Computed values

formula, space group, system, functional, remark, result
ZnO, P63mc, "As on O's site at the I2 stacking fault on (0001), charge -1", r2SCAN, not checked against measurements, "dopant segregation energy at the site closest to the fault plane, taken from the side of the polar fault with the lower dopant energy, negative values meaning segregation is favored -0.069 eV"
hexagonal silicon carbide, "P63mc, No. 186", "substitutional N on the Si site at the (4,4) quadruple Shockley stacking fault on the (0001) plane, 4H stacking, Zhdanov indices ordered towards the Si face, total charge +1 e", PBEsol on rescaled r2SCAN geometries (VASP), not checked against measurements; uncertain by about 0.01 eV from the potential step across the fault, energy change on moving the guest from a bulk cubic site on its lower-energy side of the polar fault to the site nearest the fault plane (negative if bound) 0.186 eV; energy change on moving the guest from a bulk cubic site on its lower-energy side of the polar fault to the lowest-energy site near the fault (negative if bound) 0.103 eV
Al-terminated (001) surface of θ-CuAl2 with one first-layer Al atom replaced by B, -, boron relaxes away from the ideal site, r2SCAN+rVV10 on rescaled rev-vdW-DF2 geometries, "the same calculation in rev-vdW-DF2 missed its lab check on pure metals; reference state: run without spin, though it may be magnetic", ΔE_seg (this site minus the equivalent site at 4.7 Å depth) -0.61 eV
hexagonal aluminum nitride, "P63mc, No. 186", "interstitial lithium atom at an I₂-type stacking fault on (0001), charge state +1", r2SCAN, not checked against measurements, "minimum segregation energy over sites in the planar fault, for the side of the polar fault on which the defect has the lower energy, negative if bound to the fault -0.235 eV"
Ga-doped Mo(100) (one substitutional Ga in the topmost layer), -, -, RPBE on rescaled rev-vdW-DF2 geometries, "the same calculation in rev-vdW-DF2 missed its lab check on pure metals; reference state: run without spin, though it may be magnetic", ΔE_seg (this site minus the equivalent site at 4.6 Å depth) -1.91 eV
cubic rhodium, "Fm-3m, No. 225", interstitial H atom at a coherent twin interface on the (111) plane, r2SCAN, not checked against measurements, "ΔE_seg, most favourable site in the fault, negative values favouring segregation 0.005 eV"
RuAl, Pm-3m, "Sc on Al's site at the antiphase boundary on (112), with a shift of 1/2[11-1], after sliding sideways from the ideal structure", RPBE on r2SCAN geometries, not checked against measurements, segregation energy at the site closest to the fault plane (negative = bound) -0.175 eV
cubic gallium antimonide, "F-43m, No. 216", "zinc replacing gallium at the intrinsic stacking fault on the (111) plane, charge state -1", HSE06 on r2SCAN geometries, not checked against measurements, "dopant segregation energy at the site closest to the fault plane, taken from the side of the polar fault with the lower dopant energy, negative values meaning segregation is favored 0.021 eV; minimum segregation energy over sites near the planar fault, for the side of the polar fault on which the defect has the lower energy, negative if bound to the fault 0.012 eV"
B_Ti defect at a depth of 1.0 Å in Si-terminated C49-TiSi2(021), -, "axes a < c < b, B relaxes off the site", rev-vdW-DF2, "this method missed its lab check on pure metals; the real surface would probably be partly covered by its own adatoms; a host atom moved far off its site; metastable, as a structure with a displaced host atom lies lower; reference state: a host atom moved far off its site", ΔE_seg (this site minus the equivalent site at 4.5 Å depth) -0.93 eV
InP, F-43m, "Ge on P's site at the coherent twin boundary on (111), a rotation twin, charge -1", PBEsol on rescaled r2SCAN geometries (VASP), not checked against measurements; uncertain by about 0.005 eV from the potential step across the fault, "dopant segregation energy at the site closest to the fault plane, taken from the side of the polar fault with the lower dopant energy, negative values meaning segregation is favored 0.021 eV; minimum segregation energy over sites near the planar fault, for the side of the polar fault on which the defect has the lower energy, negative if bound to the fault 0.009 eV"
S in place of one Co atom 0.1 Å below the Co/Si-terminated CoSi(100) surface, -, S relaxes off the site, rev-vdW-DF2, "this method missed its lab check on pure metals; metastable, as the impurity lies lower away from the site", ΔE_seg (this site minus the equivalent site at 4.3 Å depth) -4.39 eV
hexagonal gallium nitride, "P63mc, No. 186", "Si_N at the (0001) extrinsic stacking fault, charge state -1", r2SCAN, not checked against measurements, "dopant segregation energy at the site closest to the fault plane, taken from the side of the polar fault with the lower dopant energy, negative values meaning segregation is favored -0.032 eV; minimum segregation energy over sites near the planar fault, for the side of the polar fault on which the defect has the lower energy, negative if bound to the fault -0.063 eV"
cubic Al1 Ir1, "Pm-3m, No. 221", "substitutional Ge on the Ir sublattice at an anti-phase boundary on (110), fault vector 1/2[1-11], slid laterally off the ideal configuration", r2SCAN, not checked against measurements, segregation energy at the site closest to the fault plane (negative = bound) -1.139 eV
cubic aluminum phosphide, "F-43m, No. 216", "titanium replacing aluminum at the intrinsic stacking fault on the (111) plane, charge state +1", PBEsol on rescaled r2SCAN geometries (VASP), not checked against measurements; uncertain by about 0.005 eV from the potential step across the fault, "dopant segregation energy at the site closest to the fault plane, taken from the side of the polar fault with the lower dopant energy, negative values meaning segregation is favored 0.007 eV; minimum segregation energy over sites near the planar fault, for the side of the polar fault on which the defect has the lower energy, negative if bound to the fault -0.004 eV"
cubic germanium, "Fd-3m, No. 227", "B_Ge at the (111) extrinsic stacking fault, charge state -1", PBEsol on rescaled r2SCAN geometries (VASP), not checked against measurements, "segregation energy at the site closest to the fault plane (negative = bound) 0.021 eV; minimum segregation energy among sites near the fault, negative if attractive 0.017 eV"
O in place of one Al atom 2.9 Å below the Al-terminated NiAl(100) surface, -, O relaxes off the site, rev-vdW-DF2, "this method missed its lab check on pure metals; run without spin, though it may be magnetic; metastable, as a structure with a displaced host atom lies lower", ΔE_seg (this site minus the equivalent site at 5.7 Å depth) -1.44 eV
cubic copper, "Fm-3m, No. 225", substitutional La solute on the Cu site at a coherent (111) twin boundary, r2SCAN, not checked against measurements, "segregation energy at the site closest to the fault plane (negative = bound) -0.048 eV; minimum segregation energy among sites near the fault, negative if attractive -0.059 eV"
cubic aluminum, "Fm-3m, No. 225", substitutional Se on the Al site at the maximum of the generalized stacking fault energy (GSFE) curve for 1/6[11-2] slip on the (111) plane, r2SCAN, not checked against measurements, "segregation energy at the site closest to the fault plane (negative = bound) -0.228 eV; change in fault energy per 1% of sites, estimated for a dilute random solid solution -13.6 mJ/m²"
Al in place of one Ti atom 1.1 Å below the Si/Ti-terminated Ti5Si3(0001) surface, -, -, rev-vdW-DF2, this method missed its lab check on pure metals; reference state: not fully relaxed, ΔE_seg (this site minus the equivalent site at 3.8 Å depth) 0.00 eV
cubic gold, "Fm-3m, No. 225", manganese replacing gold at the intrinsic stacking fault on the (111) plane, PBEsol on r2SCAN geometries, not checked against measurements, "segregation energy at the site closest to the fault plane (negative = bound) 0.023 eV; minimum segregation energy among sites near the fault, negative if attractive 0.000 eV"
Ag in place of one Ni atom 0.7 Å below the Si-terminated NiSi2(111) surface, -, Ag relaxes off the site, RPBE on rescaled rev-vdW-DF2 geometries, "the same calculation in rev-vdW-DF2 missed its lab check on pure metals; reference state: metastable, as a structure with a displaced host atom lies lower", ΔE_seg (this site minus the equivalent site at 3.8 Å depth) -1.28 eV
Ir, Fm-3m, Co on Ir's site at the intrinsic stacking fault on (111), PBEsol on r2SCAN geometries, not checked against measurements; this method finds another magnetic state, segregation energy at the site closest to the fault plane (negative = bound) -0.180 eV
cubic cadmium telluride, "F-43m, No. 216", "substitutional Na solute on the Cd site at a coherent (111) twin boundary, rotation-type twin, total supercell charge -1", HSE06 on r2SCAN geometries, not checked against measurements, "dopant segregation energy at the site closest to the fault plane, taken from the side of the polar fault with the lower dopant energy, negative values meaning segregation is favored -0.009 eV"
cubic ruthenium, "Fm-3m, No. 225", substitutional Li solute on the Ru site at a coherent (111) twin boundary, RPBE on r2SCAN geometries, not checked against measurements; the reference site may not be converged, "segregation energy at the site closest to the fault plane (negative = bound) 0.012 eV; minimum segregation energy among sites near the fault, negative if attractive -0.117 eV"